Computed values

## an α-In2Se3-type monolayer of AlGaSeTe2 (Te-Al-Se-Ga-Te from the bottom), the polar form is the one with its fourfold metal below, lowest form kept from a search in a 2×2 cell, on the polar form's lattice, space group Cm
r2SCAN+rVV10 results
remark: not checked against measurements; the gap closes away from the polar form, so it's sensitive to the k-mesh; the polar form is unstable; only roughly relaxed, and may have returned to the polar or another known form
relative energy (polar phase set to zero): -178.00 meV per 5-atom cell

## α-In2Se3-structured GaInSeTe2 monolayer ordered Te-Ga-Se-In-Te from its bottom face, ref. polar phase with the 4-coordinated metal on the bottom, reversed-polarization state, fully relaxed lattice
DFT (LDA) results
remark: not checked against measurements; the gap closes away from the polar form, so it's sensitive to the k-mesh
relative energy (polar phase set to zero): 443.45 meV per 5-atom cell

## an α-In2Se3-type monolayer of AlInTe3 (Te-Al-Te-In-Te from the bottom), the polar form is the one with its fourfold metal below, in the reversed form with its fourfold metal above, on the polar form's lattice
DFT-PBEsol results
remark: not checked against measurements; the gap closes away from the polar form, so it's sensitive to the k-mesh
relative energy (polar phase set to zero): -72.70 meV per 5-atom cell

## an α-In2Se3-type monolayer of GaInSSe2 (Se-Ga-S-In-Se from the bottom), the polar form is the one with its fourfold metal below, in a form with sixfold metals and the middle anion centred (AbCaB), on the polar form's lattice
r2SCAN+rVV10 results
remark: not checked against measurements
relative energy (polar phase set to zero): 712.54 meV per 5-atom cell